First-principles data

Crystal; Case; Theory; Remark; Net s spin on the atom (in its PAW sphere) [electrons]; Net p spin on the atom (in its PAW sphere) [electrons]
low-density amorphous InGaZnO4 (4.75 g/cm³); "O atom (neighbours In at 2.04 Å (which has 4 O), In at 2.13 Å (5 O), In at 2.18 Å (6 O); 3.41 Å from the defect) at an O vacancy (charge +1; the missing O was bonded to 3 In; nearest metals In at 2.1 Å, In at 2.3 Å, In at 2.5 Å, Ga at 3.2 Å and Zn at 3.6 Å)"; r²SCAN; "a learned potential made the glass; it may ionize in a larger cell; this form is never the stable one in HSE06"; 0.006; 0.020